r2SCAN meta-GGA gives Ca2Cu2Zn (Immm) an absorption cross section per particle volume (C_abs/V) for a small sphere immersed in water, 400 to 700 nm of 35 μm²/μm³ and an absorption cross section per particle volume (C_abs/V) for a small sphere immersed in water, 700 to 1350 nm of 4.7 μm²/μm³. r2SCAN meta-GGA predicts that YRu4Sb12 (Im-3, no. 204) has an absorption cross section per particle volume (C_abs/V) for a small sphere immersed in water, 400 to 700 nm of 7.5 μm²/μm³ and an absorption cross section per particle volume (C_abs/V) for a small sphere immersed in water, 700 to 1350 nm of 2.8 μm²/μm³. r2SCAN meta-GGA gives LaZrCu10 (Pmmm, no. 47) an absorption cross section per particle volume (C_abs/V) for a small sphere immersed in water, 400 to 700 nm of 22 μm²/μm³ and an absorption cross section per particle volume (C_abs/V) for a small sphere immersed in water, 700 to 1350 nm of 4.4 μm²/μm³. r2SCAN+rVV10 gives SrLa4Sb5 (Immm) an absorption cross section per particle volume (C_abs/V) for a small sphere immersed in water, 400 to 700 nm of 12 μm²/μm³ and an absorption cross section per particle volume (C_abs/V) for a small sphere immersed in water, 700 to 1350 nm of 8.6 μm²/μm³.